Relaxed structures from a DFT study of Co on Ga's site at the threading edge (a-type) dislocation in GaN (P63mc)

They can include metastable forms and reference structures, such as a clean host or a free molecule. Learned potentials proposed many of the starting structures, and made any amorphous part.

The defect in the dipole's cell (CoGa339N340, net moment 2 μB), relaxed in r2SCAN:
680
Lattice="27.1075 0 -0.0001 1.6682 27.6389 -0.0003 0 0 10.3674" pbc="T T T"
Ga 19.478 0.196 0.001
Ga 22.837 0.232 0
Ga 16.117 0.287 0.001
Ga 26.234 0.377 0
Ga 12.715 0.483 0.001
Ga 2.537 0.551 0
Ga 5.939 0.692 0
Ga 9.312 0.667 0
Ga 7.632 3.457 -0.001
Ga 13.759 17.24 -0.001
Ga 10.708 17.381 -0.001
Ga 18.475 19.756 0.001
Ga 15.456 19.965 -0.001
Ga 12.35 20.104 0
Ga 9.198 20.175 -0.001
Ga 21.128 22.33 0.044
Ga 24.707 22.529 0.004
Ga 17.567 22.569 0.008
Ga 28.104 22.719 -0.001
Ga 14.194 22.766 0
Ga 7.613 22.907 -0.001
Ga 10.893 22.879 -0.001
Ga 19.434 25.137 0.007
Ga 22.842 25.11 0.006
Ga 16.009 25.346 0.003
Ga 26.272 25.28 0.003
Ga 2.57 25.455 0
Ga 12.622 25.533 0.001
Ga 5.942 25.586 0
Ga 9.28 25.617 0
Ga 21.197 19.171 0.135
N 18.024 8.425 1.946
N 21.158 8.377 1.945
N 24.297 8.426 1.945
N 14.929 8.565 1.946
N 27.404 8.57 1.944
N 3.318 8.798 1.935
N 11.913 8.782 1.938
N 6.135 9.197 1.887
N 9.096 9.18 1.889
N 19.625 11.171 1.936
N 22.694 11.167 1.935
N 16.587 11.309 1.939
N 25.741 11.3 1.937
N 1.626 11.536 1.936
N 13.598 11.534 1.938
N 4.561 11.831 1.921
N 10.668 11.822 1.923
N 7.618 11.946 1.917
N 21.159 13.91 1.923
N 18.146 14.034 1.93
N 24.179 14.012 1.925
N 15.179 14.293 1.938
N 27.148 14.28 1.936
N 3.02 14.526 1.934
N 12.204 14.527 1.935
N 6.071 14.663 1.932
N 9.159 14.663 1.932
N 19.68 16.716 1.911
N 22.647 16.683 1.902
N 16.759 17.045 1.937
N 25.566 17.019 1.933
N 1.454 17.246 1.939
N 13.765 17.259 1.941
N 4.512 17.387 1.94
N 7.614 17.436 1.94
N 10.713 17.393 1.941
N 21.179 19.485 1.929
N 18.432 19.781 1.931
N 23.904 19.757 1.927
N 15.433 19.978 1.941
N 26.89 19.95 1.938
N 2.879 20.087 1.944
N 12.341 20.108 1.946
N 6.03 20.166 1.946
N 9.195 20.174 1.947
N 19.479 0.172 1.968
N 22.833 0.203 1.967
N 16.121 0.26 1.968
N 26.232 0.342 1.964
N 2.534 0.516 1.965
N 12.72 0.451 1.968
N 9.314 0.645 1.972
N 5.939 0.669 1.971
N 17.837 2.918 1.962
N 21.151 2.888 1.961
N 24.482 2.946 1.961
N 14.495 3.035 1.964
N 0.749 3.082 1.962
N 11.094 3.236 1.969
N 4.167 3.271 1.968
N 7.633 3.446 1.982
N 19.526 5.623 1.956
N 22.786 5.629 1.955
N 16.262 5.698 1.958
N 26.068 5.713 1.956
N 2.286 5.875 1.961
N 12.96 5.851 1.963
N 5.702 6.149 1.972
N 9.557 6.125 1.974
N 21.124 22.32 2.001
N 17.565 22.543 1.971
N 24.715 22.503 1.966
N 14.189 22.748 1.96
N 28.112 22.696 1.958
N 4.325 22.831 1.956
N 7.612 22.891 1.957
N 10.891 22.864 1.958
N 19.437 25.114 1.977
N 22.839 25.085 1.976
N 26.272 25.246 1.966
N 16.012 25.316 1.968
N 2.57 25.423 1.962
N 12.624 25.508 1.965
N 5.941 25.561 1.963
N 9.28 25.596 1.964
Ga 22.624 18.484 2.548
Ga 19.488 2.022 2.592
Ga 16.145 2.11 2.592
Ga 22.825 2.05 2.591
Ga 26.196 2.18 2.592
Ga 12.758 2.298 2.595
Ga 2.493 2.356 2.595
Ga 5.925 2.53 2.598
Ga 9.333 2.507 2.598
Ga 21.156 4.731 2.59
Ga 17.877 4.761 2.591
Ga 24.445 4.785 2.59
Ga 0.661 4.917 2.59
Ga 14.575 4.877 2.591
Ga 4.054 5.109 2.595
Ga 11.201 5.078 2.596
Ga 7.64 5.313 2.634
Ga 16.429 7.537 2.592
Ga 19.576 7.463 2.591
Ga 22.742 7.468 2.59
Ga 25.899 7.55 2.591
Ga 1.902 7.698 2.592
Ga 13.331 7.679 2.593
Ga 4.912 7.911 2.591
Ga 10.319 7.893 2.593
Ga 21.159 10.209 2.589
Ga 18.067 10.26 2.591
Ga 24.255 10.26 2.589
Ga 15.021 10.407 2.591
Ga 27.31 10.409 2.589
Ga 3.197 10.639 2.586
Ga 12.031 10.627 2.587
Ga 6.114 10.986 2.585
Ga 9.115 10.974 2.586
Ga 19.623 12.992 2.586
Ga 22.696 12.988 2.585
Ga 16.591 13.142 2.588
Ga 25.736 13.131 2.586
Ga 1.607 13.38 2.585
Ga 13.617 13.38 2.587
Ga 4.579 13.643 2.588
Ga 10.647 13.637 2.589
Ga 7.615 13.745 2.588
Ga 21.159 15.714 2.574
Ga 24.193 15.828 2.577
Ga 18.133 15.853 2.582
Ga 15.193 16.138 2.587
Ga 27.134 16.123 2.584
Ga 3.021 16.353 2.589
Ga 12.202 16.357 2.59
Ga 6.074 16.482 2.589
Ga 9.153 16.482 2.59
Ga 19.722 18.522 2.564
Ga 16.865 18.89 2.59
Ga 25.464 18.861 2.585
Ga 1.37 19.079 2.589
Ga 13.848 19.095 2.59
Ga 4.473 19.215 2.589
Ga 10.751 19.223 2.59
Ga 7.614 19.264 2.589
Ga 19.22 21.501 2.574
Ga 23.057 21.454 2.569
Ga 26.485 21.749 2.579
Ga 15.805 21.785 2.581
Ga 2.703 21.91 2.585
Ga 12.504 21.935 2.586
Ga 5.983 21.996 2.587
Ga 9.242 22.005 2.588
Ga 21.134 24.186 2.592
Ga 24.598 24.331 2.589
Ga 17.675 24.378 2.59
Ga 28.018 24.523 2.589
Ga 14.273 24.582 2.59
Ga 4.284 24.664 2.589
Ga 7.615 24.728 2.59
Ga 10.931 24.701 2.59
Ga 22.827 26.946 2.592
Ga 19.454 26.976 2.592
Ga 26.23 27.085 2.592
Ga 16.051 27.161 2.592
Ga 2.533 27.258 2.592
Ga 5.931 27.405 2.592
Ga 9.289 27.444 2.593
Ga 12.65 27.355 2.593
Ga 7.61 8.46 2.717
N 21.157 4.745 4.548
N 17.879 4.775 4.549
N 24.443 4.804 4.547
N 0.655 4.939 4.549
N 16.436 7.532 4.537
N 19.578 7.463 4.538
N 22.741 7.47 4.537
N 25.892 7.548 4.535
N 1.882 7.687 4.531
N 13.349 7.666 4.533
N 4.876 7.885 4.521
N 10.354 7.865 4.523
N 7.609 8.163 4.509
N 18.061 10.247 4.532
N 21.158 10.201 4.531
N 24.26 10.249 4.53
N 15.013 10.387 4.532
N 27.319 10.391 4.53
N 3.206 10.619 4.526
N 12.022 10.605 4.529
N 6.129 10.944 4.503
N 9.1 10.93 4.506
N 19.613 12.975 4.522
N 22.702 12.972 4.521
N 16.574 13.12 4.527
N 25.754 13.108 4.524
N 1.624 13.357 4.528
N 13.601 13.357 4.53
N 4.595 13.62 4.521
N 10.632 13.613 4.523
N 7.615 13.725 4.518
N 21.153 15.686 4.499
N 18.113 15.825 4.515
N 24.216 15.797 4.506
N 15.184 16.116 4.531
N 27.144 16.102 4.528
N 3.03 16.336 4.53
N 12.193 16.338 4.532
N 6.078 16.469 4.529
N 9.149 16.469 4.53
N 22.661 18.419 4.457
N 19.693 18.464 4.481
N 25.451 18.841 4.528
N 16.88 18.87 4.535
N 1.362 19.067 4.538
N 13.855 19.081 4.539
N 4.471 19.21 4.539
N 10.753 19.216 4.539
N 7.614 19.261 4.539
N 2.699 21.923 4.549
N 5.982 22.007 4.548
N 9.244 22.015 4.548
N 19.488 2.043 4.556
N 16.143 2.133 4.557
N 22.827 2.075 4.554
N 26.197 2.212 4.553
N 12.755 2.327 4.56
N 2.494 2.389 4.558
N 9.329 2.53 4.569
N 5.926 2.553 4.568
N 14.581 4.894 4.551
N 4.049 5.135 4.559
N 11.205 5.102 4.56
N 7.637 5.325 4.593
N 19.214 21.525 4.563
N 23.054 21.49 4.554
N 15.812 21.794 4.554
N 26.477 21.761 4.553
N 12.509 21.944 4.55
N 21.132 24.195 4.575
N 17.673 24.408 4.561
N 24.597 24.366 4.559
N 14.272 24.607 4.557
N 28.017 24.553 4.554
N 4.285 24.69 4.553
N 7.617 24.749 4.553
N 10.931 24.721 4.554
N 19.453 26.997 4.563
N 22.827 26.969 4.562
N 26.232 27.119 4.556
N 16.046 27.192 4.559
N 2.535 27.292 4.556
N 5.934 27.434 4.558
N 12.646 27.382 4.56
N 9.289 27.468 4.56
Ga 19.478 0.196 5.185
Ga 22.836 0.231 5.184
Ga 16.117 0.287 5.185
Ga 26.234 0.377 5.184
Ga 12.715 0.483 5.185
Ga 2.536 0.55 5.184
Ga 5.939 0.692 5.184
Ga 9.312 0.667 5.184
Ga 17.837 2.939 5.182
Ga 21.153 2.909 5.182
Ga 24.483 2.971 5.181
Ga 0.748 3.113 5.181
Ga 14.494 3.061 5.181
Ga 4.167 3.305 5.181
Ga 11.092 3.268 5.181
Ga 7.632 3.457 5.183
Ga 19.528 5.633 5.179
Ga 22.786 5.64 5.179
Ga 16.266 5.706 5.178
Ga 26.064 5.726 5.176
Ga 2.279 5.888 5.172
Ga 12.966 5.86 5.173
Ga 9.554 6.149 5.17
Ga 5.703 6.178 5.169
Ga 18.025 8.418 5.181
Ga 21.158 8.373 5.18
Ga 24.297 8.421 5.18
Ga 14.933 8.55 5.182
Ga 27.4 8.557 5.18
Ga 3.309 8.777 5.178
Ga 11.921 8.759 5.18
Ga 6.164 9.14 5.157
Ga 9.063 9.122 5.159
Ga 19.621 11.157 5.181
Ga 22.698 11.154 5.18
Ga 16.576 11.289 5.181
Ga 25.751 11.283 5.18
Ga 1.636 11.514 5.177
Ga 13.588 11.511 5.179
Ga 4.58 11.804 5.174
Ga 10.647 11.793 5.175
Ga 7.617 11.921 5.173
Ga 21.159 13.89 5.177
Ga 18.132 14.009 5.18
Ga 24.194 13.991 5.179
Ga 15.163 14.269 5.178
Ga 27.163 14.258 5.176
Ga 3.036 14.505 5.179
Ga 12.187 14.505 5.18
Ga 6.078 14.648 5.179
Ga 9.151 14.647 5.18
Ga 22.66 16.636 5.177
Ga 19.67 16.667 5.178
Ga 16.753 17.021 5.179
Ga 25.569 16.996 5.175
Ga 1.458 17.227 5.182
Ga 13.759 17.239 5.183
Ga 4.516 17.376 5.183
Ga 7.614 17.428 5.182
Ga 10.708 17.381 5.183
Ga 23.853 19.729 5.166
Ga 18.479 19.756 5.182
Ga 26.862 19.94 5.185
Ga 15.456 19.966 5.185
Ga 2.867 20.086 5.184
Ga 12.35 20.105 5.185
Ga 6.027 20.169 5.183
Ga 9.198 20.175 5.184
Ga 21.122 22.325 5.221
Ga 24.706 22.527 5.188
Ga 17.568 22.567 5.184
Ga 28.103 22.718 5.182
Ga 4.322 22.85 5.182
Ga 14.194 22.765 5.183
Ga 7.613 22.907 5.183
Ga 10.893 22.878 5.183
Ga 19.434 25.137 5.189
Ga 22.841 25.109 5.189
Ga 16.009 25.346 5.186
Ga 26.272 25.279 5.186
Ga 2.57 25.455 5.184
Ga 12.622 25.533 5.184
Ga 5.942 25.586 5.183
Ga 9.28 25.617 5.184
Ga 21.198 19.182 5.264
N 26.231 0.341 7.147
N 2.534 0.515 7.149
N 17.837 2.918 7.146
N 21.151 2.888 7.145
N 24.482 2.945 7.144
N 14.495 3.035 7.148
N 0.749 3.081 7.146
N 19.526 5.623 7.139
N 22.786 5.628 7.139
N 16.261 5.697 7.142
N 26.068 5.713 7.14
N 2.286 5.875 7.144
N 12.96 5.851 7.146
N 18.023 8.424 7.13
N 21.158 8.376 7.129
N 24.297 8.425 7.128
N 14.929 8.566 7.129
N 27.404 8.57 7.127
N 3.318 8.798 7.119
N 11.913 8.782 7.122
N 6.135 9.197 7.07
N 9.096 9.18 7.073
N 19.624 11.167 7.12
N 22.694 11.164 7.119
N 16.587 11.31 7.123
N 25.74 11.3 7.121
N 1.625 11.537 7.12
N 13.599 11.536 7.122
N 4.56 11.832 7.105
N 10.668 11.823 7.107
N 7.618 11.946 7.101
N 21.155 13.901 7.106
N 18.148 14.037 7.114
N 24.177 14.012 7.111
N 15.181 14.295 7.122
N 27.146 14.282 7.119
N 3.018 14.527 7.117
N 12.205 14.529 7.119
N 6.071 14.663 7.116
N 9.159 14.663 7.116
N 19.688 16.717 7.097
N 22.626 16.672 7.081
N 16.768 17.048 7.12
N 25.553 17.016 7.115
N 1.446 17.245 7.122
N 13.77 17.26 7.124
N 4.509 17.387 7.124
N 7.613 17.436 7.124
N 10.715 17.393 7.125
N 21.283 19.467 7.078
N 18.517 19.77 7.119
N 23.826 19.778 7.108
N 26.842 19.941 7.126
N 15.465 19.974 7.127
N 2.861 20.084 7.129
N 12.352 20.107 7.131
N 6.026 20.165 7.131
N 9.198 20.173 7.131
N 14.191 22.745 7.144
N 28.105 22.69 7.141
N 4.322 22.829 7.14
N 7.612 22.89 7.14
N 10.892 22.862 7.142
N 26.27 25.245 7.15
N 2.568 25.421 7.146
N 12.624 25.507 7.149
N 5.94 25.56 7.147
N 9.28 25.595 7.148
N 19.478 0.171 7.151
N 22.833 0.202 7.15
N 16.12 0.259 7.152
N 12.72 0.451 7.152
N 9.314 0.644 7.155
N 5.939 0.668 7.154
N 11.094 3.236 7.153
N 4.167 3.27 7.151
N 7.632 3.446 7.166
N 5.702 6.149 7.156
N 9.557 6.125 7.158
N 21.113 22.315 7.185
N 17.565 22.539 7.151
N 24.706 22.499 7.151
N 19.435 25.113 7.16
N 22.837 25.083 7.16
N 16.012 25.315 7.152
Co 22.643 18.484 7.715
Ga 19.488 2.022 7.776
Ga 22.825 2.05 7.775
Ga 16.145 2.11 7.776
Ga 26.196 2.179 7.776
Ga 12.757 2.298 7.778
Ga 2.493 2.355 7.778
Ga 5.925 2.529 7.781
Ga 9.333 2.506 7.782
Ga 21.156 4.73 7.774
Ga 17.876 4.761 7.774
Ga 24.445 4.785 7.774
Ga 0.661 4.917 7.774
Ga 14.575 4.877 7.775
Ga 4.054 5.109 7.779
Ga 11.201 5.078 7.779
Ga 7.64 5.313 7.818
Ga 16.428 7.536 7.776
Ga 19.576 7.462 7.775
Ga 22.742 7.467 7.774
Ga 25.899 7.55 7.774
Ga 1.902 7.698 7.775
Ga 13.331 7.679 7.777
Ga 4.912 7.911 7.775
Ga 10.319 7.893 7.777
Ga 21.159 10.208 7.773
Ga 18.066 10.258 7.775
Ga 24.255 10.26 7.773
Ga 15.021 10.408 7.774
Ga 27.31 10.41 7.773
Ga 3.196 10.639 7.77
Ga 12.032 10.627 7.771
Ga 6.114 10.987 7.769
Ga 9.115 10.975 7.77
Ga 19.62 12.988 7.77
Ga 22.695 12.986 7.767
Ga 16.592 13.144 7.771
Ga 25.734 13.132 7.77
Ga 1.605 13.381 7.769
Ga 13.618 13.382 7.77
Ga 4.578 13.644 7.772
Ga 10.648 13.637 7.772
Ga 7.615 13.746 7.772
Ga 21.16 15.704 7.764
Ga 24.174 15.835 7.764
Ga 18.139 15.856 7.767
Ga 15.199 16.142 7.771
Ga 27.125 16.125 7.769
Ga 3.015 16.355 7.772
Ga 12.205 16.358 7.773
Ga 6.072 16.483 7.773
Ga 9.154 16.483 7.773
Ga 19.805 18.507 7.767
Ga 25.405 18.848 7.774
Ga 16.908 18.889 7.77
Ga 1.344 19.078 7.771
Ga 13.866 19.095 7.773
Ga 4.464 19.215 7.772
Ga 10.756 19.223 7.773
Ga 7.613 19.264 7.773
Ga 19.21 21.523 7.772
Ga 23.024 21.468 7.77
Ga 26.475 21.749 7.766
Ga 15.806 21.786 7.769
Ga 2.699 21.909 7.77
Ga 12.505 21.934 7.771
Ga 5.982 21.995 7.771
Ga 9.242 22.005 7.772
Ga 21.131 24.188 7.776
Ga 24.597 24.33 7.773
Ga 17.674 24.378 7.774
Ga 28.016 24.52 7.772
Ga 14.273 24.581 7.774
Ga 4.283 24.663 7.773
Ga 7.615 24.728 7.774
Ga 10.931 24.701 7.774
Ga 22.826 26.946 7.775
Ga 19.454 26.976 7.776
Ga 26.23 27.084 7.776
Ga 16.051 27.161 7.776
Ga 2.532 27.256 7.776
Ga 5.93 27.405 7.776
Ga 9.289 27.444 7.776
Ga 12.65 27.355 7.776
Ga 7.61 8.461 7.9
N 19.488 2.044 9.74
N 16.143 2.134 9.74
N 22.827 2.075 9.738
N 26.197 2.212 9.737
N 12.755 2.327 9.744
N 2.495 2.389 9.742
N 21.157 4.746 9.731
N 17.879 4.775 9.733
N 24.443 4.804 9.731
N 0.655 4.939 9.733
N 14.581 4.894 9.735
N 4.049 5.135 9.742
N 11.204 5.102 9.744
N 16.436 7.532 9.721
N 19.578 7.463 9.722
N 22.741 7.47 9.721
N 25.892 7.548 9.719
N 1.882 7.687 9.714
N 13.349 7.666 9.717
N 4.876 7.885 9.704
N 10.354 7.865 9.707
N 7.609 8.163 9.693
N 18.061 10.247 9.716
N 21.158 10.201 9.714
N 24.26 10.249 9.714
N 15.013 10.387 9.716
N 27.318 10.391 9.713
N 3.206 10.619 9.71
N 12.022 10.605 9.712
N 6.129 10.944 9.687
N 9.1 10.93 9.689
N 19.613 12.975 9.707
N 22.702 12.971 9.704
N 16.574 13.12 9.71
N 25.754 13.108 9.708
N 1.623 13.357 9.712
N 13.601 13.357 9.714
N 4.595 13.62 9.705
N 10.632 13.613 9.706
N 7.615 13.725 9.701
N 21.154 15.685 9.691
N 18.113 15.826 9.698
N 24.214 15.798 9.693
N 15.185 16.116 9.714
N 27.144 16.103 9.712
N 3.03 16.336 9.714
N 12.193 16.338 9.715
N 6.078 16.469 9.713
N 9.149 16.469 9.713
N 22.654 18.432 9.658
N 19.702 18.471 9.669
N 25.452 18.841 9.709
N 16.882 18.869 9.71
N 1.363 19.067 9.718
N 13.856 19.081 9.721
N 4.472 19.21 9.721
N 10.753 19.216 9.722
N 7.615 19.261 9.722
N 15.812 21.795 9.74
N 26.477 21.763 9.738
N 2.699 21.923 9.733
N 12.509 21.944 9.734
N 5.982 22.008 9.731
N 9.244 22.015 9.732
N 17.673 24.409 9.744
N 24.598 24.367 9.743
N 14.272 24.607 9.74
N 28.017 24.554 9.737
N 4.285 24.69 9.737
N 7.617 24.749 9.737
N 10.931 24.721 9.738
N 19.452 26.998 9.747
N 22.827 26.97 9.746
N 26.232 27.119 9.74
N 16.046 27.192 9.743
N 2.535 27.292 9.739
N 5.934 27.434 9.742
N 12.646 27.383 9.744
N 9.289 27.468 9.743
N 9.329 2.53 9.752
N 5.926 2.553 9.752
N 7.637 5.325 9.777
N 19.211 21.53 9.754
N 23.053 21.496 9.753
N 21.133 24.197 9.757
Ga 6.164 9.14 10.341
Ga 9.063 9.122 10.343
Ga 22.66 16.654 10.346
Ga 17.837 2.939 10.366
Ga 21.153 2.909 10.365
Ga 24.483 2.971 10.365
Ga 0.749 3.113 10.365
Ga 14.494 3.061 10.365
Ga 4.167 3.305 10.364
Ga 11.092 3.268 10.365
Ga 19.528 5.633 10.363
Ga 22.786 5.64 10.362
Ga 16.266 5.706 10.362
Ga 26.064 5.726 10.36
Ga 2.279 5.888 10.356
Ga 12.966 5.86 10.357
Ga 9.554 6.149 10.354
Ga 5.703 6.178 10.353
Ga 18.025 8.418 10.365
Ga 21.158 8.373 10.364
Ga 24.297 8.421 10.363
Ga 14.933 8.55 10.365
Ga 27.4 8.557 10.364
Ga 3.309 8.777 10.362
Ga 11.921 8.759 10.364
Ga 19.621 11.156 10.365
Ga 22.698 11.154 10.363
Ga 16.576 11.29 10.364
Ga 25.751 11.283 10.363
Ga 1.636 11.514 10.361
Ga 13.588 11.511 10.362
Ga 4.58 11.804 10.357
Ga 10.647 11.793 10.359
Ga 7.617 11.921 10.356
Ga 21.16 13.889 10.362
Ga 18.132 14.009 10.363
Ga 24.193 13.991 10.36
Ga 15.164 14.269 10.362
Ga 27.163 14.259 10.36
Ga 3.036 14.505 10.363
Ga 12.187 14.505 10.364
Ga 6.078 14.648 10.363
Ga 9.151 14.647 10.363
Ga 19.67 16.669 10.36
Ga 16.753 17.023 10.363
Ga 25.569 16.998 10.359
Ga 1.458 17.228 10.365
Ga 4.516 17.376 10.366
Ga 7.614 17.428 10.366
Ga 23.854 19.721 10.361
Ga 26.865 19.94 10.366
Ga 2.868 20.086 10.366
Ga 6.028 20.168 10.366
Ga 4.322 22.85 10.366
